Calculated properties

Q: What does PBEsol on HSE06 geometries give for an O vacancy (charge 0; 1.3 Å into the amorphous In2O3 from the interface; nearest its centre are In at 1.8 Å, Hf at 2.3 Å and O at 2.4 Å) in a stack of amorphous HfO2/amorphous In2O3 heterostructure (remark: atoms' shifts narrowly missed their lab check; one small model of the interface)?
A: The initial-state In 3d binding-energy shift caused by the defect (one atom 1.8 Å from the defect's centre) is 0.34 eV, the initial-state Hf 4f binding-energy shift caused by the defect (one atom 2.3 Å from the defect's centre) is 0.22 eV, the initial-state O 1s binding-energy shift caused by the defect (one atom 2.4 Å from the defect's centre) is 0.41 eV, the initial-state In 3d binding-energy shift caused by the defect (one atom 2.4 Å from the defect's centre) is 0.42 eV, the initial-state In 3d binding-energy shift caused by the defect (one atom 2.6 Å from the defect's centre) is 0.49 eV and the initial-state O 1s binding-energy shift caused by the defect (one atom 2.6 Å from the defect's centre) is 0.32 eV.